1. Ni4Ag3 (I4/mmm): PBEsol+DMFT long-time d-shell moment in the paramagnet (maximum over sites) 0.367 μ_B, largest instantaneous d-shell moment m_inst 1.019 μ_B, quasiparticle mass renormalisation 2.545
2. C30H12O4 (P-1), at 2 GPa: rVV10 maximum distance from C to its first-shell neighbors 1.457 Å, (V − V_0)/V_0 -8.765 %
3. NbNi2 (Immm), +2.4% [001]/[100] shear strain: r²SCAN+rVV10 N(E) within ~0.2 eV of E_F 0.698 states/eV per atom, average electron speed at the Fermi level 4.029 10⁵ m/s, total energy per atom referenced to zero strain 1.177 meV/atom, τ 1.177 GPa
4. scandium(III) bromide (P63/m): DFT-PBEsol c13 4.64 GPa, c33 98.88 GPa, c44 5.49 GPa, Poisson's ratio from the Hill-averaged bulk and shear moduli 0.216